We ran r²SCAN on Y2PdSn3 [Cm] and found that its unscreened free-carrier plasma energy ħω_p is 3.05 eV, its smallest eigenvalue of the unscreened plasma frequency tensor is 2.77 eV, its lowest plasmon frequency is 13.68 eV, its solar absorptance of an opaque sample is 42 %, its light transmittance τv of a 10 nm layer is 21 % and its width of the hyperbolic region is 0.00 eV. When monoclinic LiInTeSe [Cc, No. 9] is calculated with r²SCAN+rVV10 shifted to the HSE06 gap, the long-wavelength index of refraction is 2.47, the electronic contribution to the dielectric constant is 6.12, the n(589 nm) is 2.74, the long-wavelength refractive-index anisotropy is 0.013, the birefringence (λ = 589 nm) is 0.065 and the direct optical absorption onset E_onset at 1 μm⁻¹ is 2.36 eV. When Ca2PdPt3Ge4 [P-4m2] is calculated with r²SCAN, the ΔEf is -0.82 eV per atom. We ran r²SCAN on HfRh6In5 [Cmmm] and found that its modulus of elasticity in shear is 69.0 GPa, its Young's modulus E is 183 GPa, its Poisson ratio (ν) is 0.33, its volumetric mass density is 11.5 g cm⁻³, its B is 175 GPa and its universal anisotropic index is 0.78.